First-principles data

Task: estimate the r²SCAN with HSE06's shift result for non-crystalline Si-Ca-Y-O (cation ratio Si:Ca:Y = 56:32:12) (remark: a learned potential made the glass).
Answer: calculated Tauc gap 6.42 eV and refractive index at 633 nm 1.658